Simulation summary

TaF5 on Si0.5Ge0.5(100)-(2×1):H, one H on every dimer atom, molecularly adsorbed at 0.82 per nm² | r2SCAN+rVV10 (remark: one random arrangement of the alloy) | shortest bond length between an Ta atom of the adsorbate and an H atom of the surface 2.10 Å | largest change in d(Ta–F) from the free to the adsorbed molecule 0.049 Å